DFT results

- cubic B1 N3 Zr4 (space group Pm-3m), at a pressure of 4 GPa: OFR2 mean density of states in a window of roughly ±0.2 eV centred on EF 0.311 states/eV per atom